Computed values

compound & system & functional & remark & result \\
\hline
oxygen vacancy after N addition in the near-interface region of Al$_2$O$_3$ (amorphous) on In$_2$O$_3$(001) (bixbyite) & a-Al$_2$O$_3$ side of interface 1, d = 0.1 Å & HISS & one site in one model; includes a wider rearrangement of the stack; not checked against measurements & binding energy (positive if bound) relative to a free N atom (charge +1 before and after) 3.39 eV; binding energy (positive if bound) relative to a free N atom (charge 0 before and after) 3.59 eV; binding energy (positive if bound) relative to a free N atom (Fermi level at the CBM of bixbyite In2O3) 4.79 eV \\
tetragonal (P42/nmc) HfO2 with Mn on 9.38% of the cation sites and compensating vacancies on 4.69% of the O sites & stress-free, one quasi-random Hf29Mn3O61 cell & HSE06 on r²SCAN+rVV10 geometries & not checked against measurements; the tetragonal cell is distorted, and is tetragonal only on average & calculated band gap (counting any defect levels) 4.0 eV \\